Computed values

Q: What does r2SCAN+rVV10 give for TlScTe$_2$ (P6$_3$/mmc)?
A: The computed smallest direct band-gap energy E$_g$,dir is 0.81 eV and the computed band gap in the presence of spin-orbit coupling is 0.05 eV.

Q: What does HSE06 give for SrCuAsSe$_3$ (P2$_1$/m)?
A: The computed smallest direct band-gap energy E$_g$,dir is 0.75 eV, the computed band gap in the presence of spin-orbit coupling is 0.66 eV and the computed spin-orbit-corrected direct band-gap energy is 0.73 eV.

Q: What does r2SCAN+rVV10 give for CuIn$_2$Se$_3$I (Cm)?
A: The computed smallest direct band-gap energy E$_g$,dir is 0.53 eV and the computed band gap in the presence of spin-orbit coupling is 0.51 eV.

Q: What does r²SCAN give for Ca(HSeO$_3$)$_2$·H$_2$O (P$\bar{1}$)?
A: The computed smallest direct band-gap energy E$_g$,dir is 4.88 eV.

Task: estimate the HSE06 result for KYF$_4$ (P3$_1$).
Answer: computed smallest direct band-gap energy E$_g$,dir 9.19 eV and computed band gap in the presence of spin-orbit coupling 9.15 eV

Task: estimate the r2SCAN+rVV10 result for PbPtI$_6$ (C2/m).
Answer: computed smallest direct band-gap energy E$_g$,dir 1.02 eV and computed band gap in the presence of spin-orbit coupling 0.74 eV

Q: What does HSE06 give for CsKCo$_2$Cl$_8$ (P$\bar{1}$)?
A: The computed smallest direct band-gap energy E$_g$,dir is 2.57 eV.

Task: estimate the HSE06 result for CrFe2CoP2 (Pmc21).
Answer: computed smallest direct band-gap energy E$_g$,dir 0.46 eV

Task: estimate the r2SCAN+U result for FeV(PO$_4$)$_2$(OH)$_2$ (P$\bar{1}$).
Answer: computed smallest direct band-gap energy E$_g$,dir 1.80 eV

Q: What does HSE06 give for AgCu$_2$SnF$_8$ (C2/m)?
A: The computed smallest direct band-gap energy E$_g$,dir is 0.24 eV.

Task: estimate the HSE06 result for AgRhS$_2$ (P6$_3$/mmc).
Answer: computed smallest direct band-gap energy E$_g$,dir 1.99 eV and computed band gap in the presence of spin-orbit coupling 1.61 eV

Task: estimate the HSE06 result for C$_5$H$_{11}$NO$_2$S (C2/c).
Answer: computed smallest direct band-gap energy E$_g$,dir 5.36 eV and computed band gap in the presence of spin-orbit coupling 5.03 eV

Task: estimate the GW (G₀W₀@r2SCAN) result for ZnAs$_2$O$_4$ (P2$_1$/c).
Answer: computed smallest direct band-gap energy E$_g$,dir 5.93 eV, QP renormalization factor Z$_{VBM}$ 0.78, spectral weight of the quasiparticle peak at the CBM 0.82, computed band gap in the presence of spin-orbit coupling 5.78 eV and computed spin-orbit-corrected direct band-gap energy 5.92 eV

Q: What does HSE06 give for K3NaF6 (C2/c)?
A: The computed smallest direct band-gap energy E$_g$,dir is 2.78 eV.

Q: What does r2SCAN+rVV10 give for Ba$_6$PdS$_5$ (C2/m)?
A: The computed smallest direct band-gap energy E$_g$,dir is 1.94 eV.

Q: What does r²SCAN give for K$_2$MgWO$_2$(PO$_4$)$_2$ (P1)?
A: The computed smallest direct band-gap energy E$_g$,dir is 3.57 eV and the computed band gap in the presence of spin-orbit coupling is 3.49 eV.

Task: estimate the HSE06 result for LiNpZrSe$_4$ (Imma).
Answer: computed smallest direct band-gap energy E$_g$,dir 0.40 eV

Task: estimate the HSE06 result for Sr$_3$Cr$_2$MoO$_9$ (P$\bar{3}$m1).
Answer: computed smallest direct band-gap energy E$_g$,dir 2.45 eV

Task: estimate the HSE06 result for Sr(NO$_3$)$_2$ (Fdd2).
Answer: computed smallest direct band-gap energy E$_g$,dir 5.41 eV and computed band gap in the presence of spin-orbit coupling 5.41 eV

Task: estimate the HSE06 result for Ba$_2$SrMoO$_6$ (P2$_1$/c).
Answer: computed smallest direct band-gap energy E$_g$,dir 3.69 eV and computed band gap in the presence of spin-orbit coupling 3.61 eV

Q: What does HSE06 give for Mn$_2$VO$_6$ (P4$_2$/mnm)?
A: The computed smallest direct band-gap energy E$_g$,dir is 1.69 eV.

Task: estimate the HSE06 result for BaHI$_3$O$_9$ (P2$_1$/c).
Answer: computed smallest direct band-gap energy E$_g$,dir 4.82 eV, computed band gap in the presence of spin-orbit coupling 4.63 eV and computed spin-orbit-corrected direct band-gap energy 4.73 eV

Q: What does HSE06 give for AgSbTeO$_6$ (P$\bar{3}$1c)?
A: The computed smallest direct band-gap energy E$_g$,dir is 1.90 eV, the computed band gap in the presence of spin-orbit coupling is 1.85 eV and the computed spin-orbit-corrected direct band-gap energy is 1.85 eV.

Q: What does HSE06 give for Ca4SbAsI2 (P2/m)?
A: The computed smallest direct band-gap energy E$_g$,dir is 1.73 eV, the computed band gap in the presence of spin-orbit coupling is 1.62 eV and the computed spin-orbit-corrected direct band-gap energy is 1.64 eV.

Q: What does HSE06 give for PmGaTeO$_6$ (P$\bar{3}$1c) (remark: 4f levels left out)?
A: The computed smallest direct band-gap energy E$_g$,dir is 5.32 eV, the computed band gap in the presence of spin-orbit coupling is 5.27 eV and the computed spin-orbit-corrected direct band-gap energy is 5.31 eV.

Task: estimate the HSE06 result for LaRhH4 (Immm).
Answer: computed smallest direct band-gap energy E$_g$,dir 1.19 eV and computed band gap in the presence of spin-orbit coupling 1.06 eV

Q: What does r2SCAN+rVV10 give for YCuSnTe$_3$ (P2$_1$/m)?
A: The computed smallest direct band-gap energy E$_g$,dir is 0.96 eV and the computed band gap in the presence of spin-orbit coupling is 0.63 eV.

Task: estimate the HSE06 result for DyIBr$_2$ (C2/m) (remark: 4f levels left out).
Answer: computed smallest direct band-gap energy E$_g$,dir 4.41 eV, computed band gap in the presence of spin-orbit coupling 3.92 eV and computed spin-orbit-corrected direct band-gap energy 4.28 eV

Task: estimate the HSE06 result for La6CoCl10 (P-1).
Answer: computed smallest direct band-gap energy E$_g$,dir 0.92 eV

Task: estimate the HSE06 result for half-Heusler ZrRuTe.
Answer: computed smallest direct band-gap energy E$_g$,dir 1.75 eV, computed band gap in the presence of spin-orbit coupling 1.70 eV and computed spin-orbit-corrected direct band-gap energy 1.70 eV

Q: What does HSE06 give for HfTiO4 (I41/a)?
A: The computed smallest direct band-gap energy E$_g$,dir is 5.11 eV, the computed band gap in the presence of spin-orbit coupling is 4.97 eV and the computed spin-orbit-corrected direct band-gap energy is 5.11 eV.
When HfTiO4 (orthorhombic, Pbcn) is measured, the optical gap is 3.42 eV (nanostructure, nanocrystalline sputtered film, allowed indirect transition, optical transmission).

Task: estimate the HSE06 result for Ag$_2$OF$_2$ (C2/m).
Answer: computed smallest direct band-gap energy E$_g$,dir 1.58 eV